Computed values

When orthorhombic Pd₂PbGe in Pmn2₁ is calculated with PET-OMAD-S (machine-learned potential), the average volume per atom is 18.2 Å³ per atom.
We ran HSE06 on a (11-20)-oriented rhombohedral ordered CdS₀.₂₅Se₀.₂₅Te₀.₅ surface in R3m (8.8 Å thick film) and found that its calculated minimum direct band gap is 2.182 eV.
When a (100)-oriented tetragonal Ga₃As₂Sb surface in I-4m2 (6.2 Å thick film) is calculated with PBE (remark: doubtful), the work function is 4.65 eV.
When a 2D sheet of γ-indium monoselenide in R3m (2-layer) is calculated with r²SCAN+D4, the calculated minimum direct band gap is 1.492 eV. In the lab, bulk InSe (rhombohedral, R3m) shows a smallest direct gap of 1.35 eV.
We ran vdW-DF-cx on trigonal VSe₂ (vanadium diselenide) in P-3m1 (remark: not the ground state) and found that its DOS near E_F (about ±0.2 eV) is 0.798 states/eV per atom, its average Fermi velocity is 3.044 10⁵ m/s and its largest atomic spin magnetic moment is 0.000 μ_B.
We ran mBJ on gallium incorporated on the carbon sublattice in tetragonal CSiO₄ in I4₁md (dopant: Ga, 25%) and found that its net magnetic moment of the simulation cell (spin only) is 1 μ_B and its largest atomic spin magnetic moment is 0.392 μ_B.
We ran PBE+D3(BJ) on the (110) surface of SnGe in F-43m (8.6 Å film, hydrogen-capped) and found that its ionization energy is 4.48 eV.
When Co2Ni in P-3m1 is calculated with SevenNet-0 (machine-learned potential), the c44 is 58.82 GPa, the Poisson's ratio ν_H in the Hill approximation is 0.325, the longitudinal sound velocity v_l (polycrystalline) is 5.443 km s⁻¹, the S-wave velocity of the polycrystalline material is 2.772 km s⁻¹ and the Θ_D (elastic) is 417.3 K.
We ran PBE on a (100)-oriented monoclinic Mo₂CoS₄ surface in C2/m (5.5 Å thick film) (remark: doubtful: it includes the strain energy of another functional's geometry) and found that its specific surface energy is 2.43 J m-2.
When neutral silicon on the zirconium site (site 2 of 2) in tetragonal ordered ZrGe₀.₅Si₀.₅O₄ in I-4 (24-atom supercell, referenced to the pure elements) is calculated with PBE, the E_f is 5.41 eV.
When neutral germanium on the silicon site in tetragonal Ge₂SiN₄ in I-42d (simulation box of 28 atoms) is calculated with PBE, the calculated maximum gap around the Fermi energy is 2.185 eV and the calculated gap between the highest occupied and lowest unoccupied levels is 2.185 eV.
When orthorhombic K₂Au₂GeSe₄ in Fddd is calculated with WC (remark: doubtful: it includes the strain energy of another functional's geometry), the heat of formation is -0.56 eV atom⁻¹.
We ran optB88-vdW on rhombohedral ordered InGaSb₀.₅As₀.₅Bi in R3m (remark: doubtful: it includes the strain energy of another functional's geometry) and found that its mixing energy relative to InGaSbBi and InGaAsBi in the R3m structure is 5.245 meV atom⁻¹.
We ran vdW-DF2 on tantalum incorporated on the zirconium sublattice in tetragonal ZrO₂ (zirconia) in P4₂/nmc (dopant: Ta, 12.5%) and found that its net magnetic moment of the simulation cell (spin only) is 0.906 μ_B and its largest atomic spin magnetic moment is 0.569 μ_B.
We ran PBE on a neutral missing oxygen atom (site 1 of 4) in monoclinic ordered Ge₀.₇₅Si₀.₂₅O₂ in C2 (24-atom supercell, referenced to the pure elements) and found that its E_f is 2.95 eV.
We ran HSE03 on monoclinic ordered InP₀.₄As₀.₂Sb₀.₄ in Cm and found that its calculated bandgap energy is 0.28 eV.
We ran optB88-vdW on orthorhombic ordered W₀.₅Mo₀.₅Se₂ in Pmmn and found that its heat of formation is -0.60 eV atom⁻¹.
When RhCuAl4 in I422 is calculated with PET-MAD-S 1.6 (machine-learned potential), the incompressibility is 112 GPa.
When Cu4InGaAl2O8 in P2/m is calculated with revPBE (remark: doubtful), the directionally averaged hole effective mass (harmonic mean) is 3.607 m0.
When a (001) thin film of Cu (copper) (thickness ~11 Å, Ni replacing the outermost Cu atoms) is calculated with PBEsol, the near-E_F spin polarization is -59.68 % and the largest atomic spin magnetic moment is 0.449 μ_B.
When tetragonal PbCaRu₂O₆ in I-42m is calculated with MACE-MPA-0 (machine-learned potential), the average volume per atom is 12.3 Å³ per atom.
When neutral arsenic on the indium site (site 4 of 6) in orthorhombic ordered InP₀.₅As₀.₅ in Pmm2 (simulation box of 24 atoms) is calculated with PBEsol, the mean radial displacement of the defect's first coordination shell (positive outward) is -0.051 Å and the max. displacement of host atoms is 0.063 Å.
We ran PBE+rVV10L on orthorhombic MnCoF₄ in Cmm2 and found that its largest atomic spin magnetic moment is 4.531 μ_B.
We ran r2SCAN on the (010) surface of TaWMo2 in Cmm2 (11.4 Å film) and found that its calculated bandgap energy is 0.00 eV.